Calculations on a two-dimensional structure of zirconium tin selenide (ZrSnSe$_4$) (on the lattice of ZrSnS4) with PBE yield a work function of 5.59 eV.